DFT results

HSE06-D3(BJ)//r2SCAN+rVV10 run on a-SiO2 with 4.1 surface OH sites per nm², etch step (*O)2SiF2 + H(g) → (*O)SiHF2 + *O• (H• breaking the Si-O back bond, from the Si side; once the site has reacted with 1 HF), starting coordination of one Si at the site: 2 F at 1.57, 1.58 Å + 2 O at 1.60, 1.61 Å, scissile bond 1.61 Å, A_cell = 1.45 nm² (remark: one patch of a glass that a learned potential made; one site of one small amorphous model; the surface is metastable, as it has a lower form) finished: computed gap of the thin slab with its surface states (before the step) = 7.42 eV, highest occupied level of the slab (before the step, relative to vacuum) = -8.96 eV, lowest unoccupied level of the slab (before the step, relative to vacuum) = -1.54 eV